Relaxed structures from a DFT study of the etch step (*N)Si(OH)3 + H2O(g) → *NH + Si(OH)4(g) (H2O breaking the last Si-N back bond, with a neighbouring group of the surface as the proton's relay; once the site has reacted with 2 H2O) on amorphous Si3N4 with 4.3 NH2 and 4.3 NH per nm²

They can include metastable forms, forms that only their symmetry keeps from distorting, and reference structures, such as a clean host or a free molecule. Many lattices were held, and may come from another functional. Learned potentials proposed many of the starting structures, and made any amorphous part.

A slab (33 H, 45 N, 4 O and 31 Si atoms), relaxed in r2SCAN+rVV10 with the first 39 atoms held:
113
Lattice="10.7284 0 0 0.5929 10.8538 0 0 0 25" pbc="T T F"
H 2.188 4.547 6
H 5.754 2.33 6.18
H 10.494 4.261 6.169
H 3.997 7.335 6.398
H 6.981 8.052 6.418
H 3.483 2.948 6.589
H 6.258 10.457 6.727
H 5.228 4.859 6.786
Si 1.007 4.577 6.898
H 1.956 8.568 7.009
H 10.335 1.802 7.179
N 3.734 6.919 7.282
Si 5.192 1.868 7.478
N 3.711 2.662 7.536
N 8.811 6.255 7.483
H 2.967 10.382 7.474
N 5.474 0.144 7.553
H 8.732 0.884 7.606
H 11.187 8.916 7.608
N 0.959 6.191 7.706
Si 7.428 7.49 7.714
N 8.138 0.096 7.828
Si 4.791 5.75 7.882
Si 2.231 7.385 7.867
N 10.335 8.554 8.019
N 1.193 3.546 8.275
Si 10.277 6.88 8.401
N 3.258 10.443 8.433
Si 10.619 2.415 8.501
N 6.178 6.616 8.522
Si 6.697 0.455 8.707
N 6.376 2.136 8.839
Si 2.889 3.427 8.774
Si 9.291 9.658 8.783
Si 8.696 4.95 8.914
N 7.897 8.588 8.904
N 9.094 3.269 8.985
N 3.942 4.813 9.137
N 2.371 7.853 9.543
Si 2.256 0.781 9.638
N 0.537 1.151 9.592
Si 3.488 9.262 9.635
Si 7.468 3.045 9.837
N 9.801 5.973 9.787
N 7.271 4.747 9.866
N 3.086 2.241 9.98
N 4.988 8.623 9.97
Si 6.655 8.912 10.055
Si 6.45 6.204 10.21
N 9.664 10.444 10.317
N 7.113 10.534 10.338
Si 3.916 5.097 10.818
Si 10.495 0.291 10.909
N 3.406 10.549 10.862
Si 1.961 7.083 11.091
N 7.099 7.565 11.077
N 2.285 5.373 11.248
N 5.03 6.276 11.246
Si 10.026 5.799 11.449
N 7.69 2.568 11.484
Si 8.425 10.33 11.52
Si 3.649 2.428 11.598
N 4.599 3.794 11.624
Si 4.707 7.938 11.574
N 10.509 4.168 11.835
N 11.109 7.112 11.753
N 0.975 9.799 11.771
N 3.05 7.98 12.12
N 4.742 1.257 12.212
N 10.234 1.434 12.17
Si 9.324 2.895 12.272
Si 4.474 10.643 12.266
H 1.453 2.047 12.42
Si 1.444 4.301 12.364
N 8.965 8.882 12.438
N 2.2 2.749 12.519
H 4.995 4.018 12.535
N 8.723 6.039 12.522
Si 10.649 8.613 12.483
N 5.429 9.229 12.464
Si 6.427 1.803 12.567
Si 7.91 7.521 12.579
N 7.379 0.416 12.873
Si 2.214 9.331 12.889
H 10.229 0.976 13.079
H 8.655 5.376 13.289
H 4.779 5.892 13.283
H 5.724 9.025 13.419
N 3.273 10.509 13.529
H 7.917 10.748 13.737
N 6.162 2.773 13.94
N 9 3.276 13.925
N 1.653 4.996 13.948
N 0.916 8.761 13.941
H 1.201 5.885 14.124
N 7.042 7.618 14.061
H 2.718 2.422 14.198
H 6.67 3.615 14.157
O 4.646 5.621 14.204
H 3.68 5.476 14.251
H 5.278 2.715 14.428
H 6.416 6.887 14.383
H 8.423 2.646 14.47
H 9.838 3.5 14.451
H 1.049 8.015 14.614
H 1.531 4.378 14.743
H 7.518 8.047 14.842
Si 2.408 0.439 15.031
O 2.974 1.964 15.039
H 0.955 10.483 15.06
O 0.788 0.475 15.3
O 3.797 10.44 16.18
H 3.743 10.78 17.076

A slab (33 H, 45 N, 4 O and 31 Si atoms), relaxed in r2SCAN+rVV10 with the first 39 atoms held:
113
Lattice="10.7284 0 0 0.5929 10.8538 0 0 0 25" pbc="T T F"
H 2.188 4.547 6
H 5.754 2.33 6.18
H 10.494 4.261 6.169
H 3.997 7.335 6.398
H 6.981 8.052 6.418
H 3.483 2.948 6.589
H 6.258 10.457 6.727
H 5.228 4.859 6.786
Si 1.007 4.577 6.898
H 1.956 8.568 7.009
H 10.335 1.802 7.179
N 3.734 6.919 7.282
Si 5.192 1.868 7.478
N 3.711 2.662 7.536
N 8.811 6.255 7.483
H 2.967 10.382 7.474
N 5.474 0.144 7.553
H 8.732 0.884 7.606
H 11.187 8.916 7.608
N 0.959 6.191 7.706
Si 7.428 7.49 7.714
N 8.138 0.096 7.828
Si 4.791 5.75 7.882
Si 2.231 7.385 7.867
N 10.335 8.554 8.019
N 1.193 3.546 8.275
Si 10.277 6.88 8.401
N 3.258 10.443 8.433
Si 10.619 2.415 8.501
N 6.178 6.616 8.522
Si 6.697 0.455 8.707
N 6.376 2.136 8.839
Si 2.889 3.427 8.774
Si 9.291 9.658 8.783
Si 8.696 4.95 8.914
N 7.897 8.588 8.904
N 9.094 3.269 8.985
N 3.942 4.813 9.137
N 2.371 7.853 9.543
Si 2.26 0.782 9.639
N 0.541 1.151 9.588
Si 3.494 9.258 9.635
Si 7.468 3.048 9.832
N 9.796 5.979 9.782
N 7.272 4.748 9.864
N 3.083 2.244 9.988
N 4.993 8.627 9.992
Si 6.66 8.909 10.058
Si 6.449 6.204 10.209
N 9.664 10.445 10.312
N 7.114 10.534 10.344
Si 3.926 5.091 10.828
Si 10.495 0.294 10.895
N 3.41 10.545 10.863
Si 1.976 7.062 11.095
N 7.11 7.561 11.075
N 5.036 6.272 11.235
N 2.295 5.353 11.278
Si 10.021 5.79 11.436
N 7.691 2.572 11.478
Si 8.427 10.33 11.521
Si 3.658 2.433 11.607
N 4.618 3.789 11.618
Si 4.718 7.917 11.594
N 0.388 7.098 11.743
N 10.493 4.155 11.788
N 0.979 9.802 11.756
N 3.052 7.973 12.129
N 4.755 1.256 12.21
N 10.234 1.426 12.167
Si 4.494 10.637 12.249
Si 9.325 2.89 12.259
Si 1.408 4.278 12.378
Si 10.658 8.604 12.44
N 8.981 8.88 12.416
H 1.504 2.034 12.523
H 5.096 3.998 12.492
N 8.724 6.029 12.519
N 5.436 9.216 12.484
Si 6.441 1.791 12.56
N 2.231 2.76 12.557
Si 7.925 7.522 12.574
N 7.373 0.399 12.872
Si 2.222 9.341 12.864
H 10.17 0.942 13.058
H 8.686 5.388 13.304
H 5.669 9.032 13.458
N 3.279 10.515 13.512
H 7.562 0.007 13.789
N 6.154 2.84 13.879
N 9.061 3.25 13.937
N 0.914 8.754 13.931
N 1.273 4.856 14.003
H 0.882 5.779 14.139
N 7.102 7.611 14.081
H 2.74 2.372 14.283
H 6.895 3.397 14.279
H 9.921 3.604 14.357
H 8.697 2.502 14.517
H 5.405 2.611 14.522
H 6.785 6.767 14.536
H 1.079 7.94 14.515
H 2.067 4.726 14.617
H 7.442 8.284 14.756
H 10.021 9.667 14.903
Si 2.639 0.333 15.083
O 3.069 1.902 15.09
H 1.277 10.231 15.254
O 9.302 10.119 15.381
O 1.11 0.16 15.655
O 4.321 10.37 15.997
H 9.758 10.627 16.061
H 4.403 10.638 16.915

A slab (29 H, 45 N and 30 Si atoms), relaxed in r2SCAN+rVV10 with the first 39 atoms held:
104
Lattice="10.7284 0 0 0.5929 10.8538 0 0 0 25" pbc="T T F"
H 2.188 4.547 6
H 5.754 2.33 6.18
H 10.494 4.261 6.169
H 3.997 7.335 6.398
H 6.981 8.052 6.418
H 3.483 2.948 6.589
H 6.258 10.457 6.727
H 5.228 4.859 6.786
Si 1.007 4.577 6.898
H 1.956 8.568 7.009
H 10.335 1.802 7.179
N 3.734 6.919 7.282
Si 5.192 1.868 7.478
N 3.711 2.662 7.536
N 8.811 6.255 7.483
H 2.967 10.382 7.474
N 5.474 0.144 7.553
H 8.732 0.884 7.606
H 11.187 8.916 7.608
N 0.959 6.191 7.706
Si 7.428 7.49 7.714
N 8.138 0.096 7.828
Si 4.791 5.75 7.882
Si 2.231 7.385 7.867
N 10.335 8.554 8.019
N 1.193 3.546 8.275
Si 10.277 6.88 8.401
N 3.258 10.443 8.433
Si 10.619 2.415 8.501
N 6.178 6.616 8.522
Si 6.697 0.455 8.707
N 6.376 2.136 8.839
Si 2.889 3.427 8.774
Si 9.291 9.658 8.783
Si 8.696 4.95 8.914
N 7.897 8.588 8.904
N 9.094 3.269 8.985
N 3.942 4.813 9.137
N 2.371 7.853 9.543
Si 2.261 0.79 9.644
N 0.538 1.148 9.587
Si 3.485 9.261 9.637
Si 7.471 3.045 9.829
N 9.795 5.973 9.777
N 7.273 4.745 9.869
N 3.082 2.252 10.002
N 4.987 8.629 9.986
Si 6.654 8.911 10.052
Si 6.445 6.2 10.206
N 9.668 10.435 10.318
N 7.114 10.533 10.344
Si 3.927 5.092 10.825
Si 10.511 0.277 10.901
N 3.403 10.551 10.868
Si 1.971 7.062 11.088
N 7.111 7.561 11.065
N 5.037 6.276 11.239
N 2.298 5.353 11.274
Si 10.036 5.787 11.428
N 7.704 2.549 11.469
Si 8.432 10.335 11.516
Si 3.648 2.45 11.636
N 4.647 3.785 11.589
Si 4.7 7.924 11.585
N 11.107 7.111 11.708
N 10.503 4.149 11.775
N 0.979 9.777 11.758
N 3.047 7.969 12.122
N 4.746 1.261 12.243
N 10.233 1.411 12.167
Si 9.349 2.884 12.247
Si 4.471 10.643 12.256
Si 1.415 4.292 12.396
Si 6.438 1.804 12.54
H 5.095 4.018 12.471
N 8.747 6.039 12.519
Si 10.647 8.589 12.471
N 8.961 8.885 12.455
N 5.43 9.224 12.477
N 2.275 2.816 12.61
Si 7.921 7.511 12.551
H 1.655 2.042 12.846
N 7.396 0.425 12.886
Si 2.192 9.303 12.904
H 10.136 0.917 13.048
H 8.671 5.374 13.281
H 5.743 9.022 13.425
N 3.224 10.535 13.494
H 7.832 10.697 13.698
N 6.196 2.873 13.857
N 9.076 3.276 13.92
N 0.938 8.577 13.927
N 1.257 4.969 13.985
H 1.029 5.959 14.049
N 7.018 7.564 14.045
H 6.946 3.446 14.216
H 6.448 6.745 14.234
H 9.913 3.694 14.327
H 8.726 2.545 14.527
H 5.426 2.735 14.492
H 3.487 10.531 14.472
H 2.053 4.786 14.584
H 0.66 9.075 14.763
H 7.611 7.724 14.852
